Computed values

Formula, Space group, Case, Functional, Remark, Result
AlB₂As₂Sb, P3m1, -, hybrid DFT (HSE06), -, maximum zone-centre vibrational frequency of the computational cell 642.7 cm⁻¹
NiAl2, Pnnm, on the lattice of NiSi2, SevenNet-0 (machine-learned potential), doubtful: it relaxed to a cell whose proportions differ from the given one's by over 8%, maximum zone-centre vibrational frequency of the computational cell 509.6 cm⁻¹
Na2In3Br4Cl, C2/m, -, DFT (r2SCAN), -, maximum zone-centre vibrational frequency of the computational cell 171.1 cm⁻¹; excess enthalpy over a mechanical mixture of C2/m Na₂In₃Br₅ and C2/m Na₂In₃Cl₅ 7.242 meV per atom
Nb₃WS₈, R3̄m, -, GFN1-xTB (tight binding), -, maximum zone-centre vibrational frequency of the computational cell 379.6 cm⁻¹